Within r2SCAN+rVV10, monoclinic Ag₂GeTe₃ in Cc is found to have a net spin moment of 0.00 μB/atom. wurtzite ZnSe was studied in r2SCAN+rVV10, where its net spin moment equals 0.00 μB/atom. Within r²SCAN, hexagonal Sr₃Pd₂ in P6₃/mmc is found to have a net spin moment of 0.00 μB/atom. monoclinic Hf₆Ge₇Se₇ in C2/m was studied in r2SCAN+rVV10, where its net spin moment equals 0.00 μB/atom.